First-principles data

SevenNet-l3i5 (machine-learned potential) gives BaHfO6PbZr (space group Pmmm, No. 47) an average volume per atom of 14.9 A^3/atom.
PBE+U gives BaMnAsBi (space group I4/mmm) a magnetic moment of 0.00 μB per atom.